## cubic Sc-Al compound Sc3Al (Pm-3m, no. 221)
DFT-LDA results
atomic volume: 20 Å³/atom

## Sc2Ti2Ni7Pd5 (I-42m), +1.5% biaxial strain in the (001) plane
r2SCAN meta-GGA results
atomic volume: 14 Å³/atom

## monoclinic La-Ce-Sn-Bi compound LaCe2Sn3Bi6 (C2/m, no. 12)
r2SCAN meta-GGA results
a-axis length: 11.72 Å
lattice parameter b: 7.097 Å
unit cell dimension c: 8.454 Å
D_calc: 9.604 g/cc
⟨dNN⟩: 3.362 Å
conventional-cell β: 94.04 degrees

## trigonal NbMoN2 (niobium molybdenum nitride) (P-3m1, no. 164)
PET-OMat-S (machine-learned potential) results
incompressibility: 320 GPa

## tetragonal MgCu2GeSe4 (I-4, no. 82)
DFT (PBEsol) results
E_f: -0.5 eV/atom

## tetragonal Sc-Pt-Ni compound ScPt2Ni (I4/mmm, no. 139)
DFT (PBEsol) results
magnetic moment per atom: 0.1 Bohr magnetons per atom

## orthorhombic Ba-Rh-Pd-Sn compound Ba2RhPdSn4 (Amm2, no. 38), biaxial ε∥ = -1.5%, (100) plane
SevenNet-0 (machine-learned potential) results
remark: doubtful: it relaxed to a cell whose proportions differ from the given one's by over 8%
atomic volume: 27 Å³/atom

## cubic Ti3Si (titanium silicide) (Fm-3m, no. 225)
HSEsol results
elastic constant C44: 88.92 GPa
maximum local spin moment: 1.420 μB
Voigt-Reuss-Hill Poisson ratio ν_VRH: 0.313
longitudinal wave velocity of the polycrystalline aggregate: 7.017 km s⁻¹
vt (polycrystal): 3.662 km s⁻¹
θD^el: 494.4 K